Simulation summary

PBEsol+D3(BJ) gives BaLaBiI8 [C2, monoclinic] an average electron effective mass of 0.47 mₑ. DFT-PBEsol predicts that Mg4ZrSiO8 [C2/m, monoclinic] has an average electron effective mass of 0.48 mₑ. DFT (LDA) predicts that 8H-zinc sulfide (at 6 GPa) has an average electron effective mass of 0.18 mₑ. Experimentally, ZnS (hexagonal (C6v)) at ambient pressure has an electron mass of 0.28 m_e (single crystal). SCAN gives SnGe2Si3N8 [Pm, monoclinic] an average electron effective mass of 0.36 mₑ. PBE+D3(BJ) gives SnSSe [P2/m] (remark: doubtful) an average electron effective mass of 0.41 mₑ. vdW-DF-C09 predicts that PbAl2ZrO6 [R32, rhombohedral] has an average electron effective mass of 1.32 mₑ. DFT-PBEsol predicts that Ge3Si3N8 [C2] (+0.8% biaxial strain in the (001) plane) has an average electron effective mass of 0.36 mₑ. DFT (LDA) gives Sn2GeSiO8 [Cmm2, orthorhombic] an average electron effective mass of 0.23 mₑ. DFT-PBEsol predicts that Mg2Zn3O5 [R3m, rhombohedral] (-2.25% biaxial strain in the (11-20) plane) has an average electron effective mass of 0.23 mₑ. DFT-PBE gives Rb2SnF6 [P-3] an average electron effective mass of 0.70 mₑ. PBEsol+D3(BJ) gives As2STe2 [R3m, rhombohedral] (remark: doubtful: the gap is so narrow that the bands may be inverted) an average electron effective mass of 0.07 mₑ. DFT (LDA) predicts that WMo3S8 [Imm2, orthorhombic] (remark: doubtful) has an average electron effective mass of 0.55 mₑ. DFT-PBEsol gives hafnium oxide [Pca2_1, orthorhombic] (+1.6% uniaxial strain along [010]) an average electron effective mass of 1.78 mₑ. DFT-PBEsol predicts that Ga5InN6 [P3m1, trigonal] has an average electron effective mass of 0.12 mₑ. PBE+D3(BJ) predicts that MgSnO2 [P4mm] (at 6 GPa) has an average electron effective mass of 0.42 mₑ. DFT (LDA) gives a 2D sheet of zirconium molybdate an average electron effective mass of 0.62 mₑ. DFT-PBEsol predicts that Li16Ta2As8O [R-3, rhombohedral] has an average electron effective mass of 0.50 mₑ. DFT-PBEsol gives Zn2SnSiO6 [R3, rhombohedral] an average electron effective mass of 0.24 mₑ. r2SCAN+D3(BJ) predicts that CdI2-type magnesium iodide has an average electron effective mass of 0.48 mₑ. rev-vdW-DF2 predicts that alpha-germanium monosulfide has an average electron effective mass of 0.26 mₑ. LDA+U gives CaPbZrTiO6 [Amm2, orthorhombic] (remark: doubtful) an average electron effective mass of 0.93 mₑ. DFT-PBEsol gives Cd3MgS3Se [R3m, rhombohedral] an average electron effective mass of 0.14 mₑ. DFT-PBEsol predicts that brannerite-type zinc metavanadate (-2.4% uniaxial strain along [010]) (remark: doubtful: the cell isn't fully relaxed) has an average electron effective mass of 1.51 mₑ. revTPSS gives Sc3TaO7 [C2221] (-2% biaxial strain in the (001) plane) an average electron effective mass of 1.34 mₑ.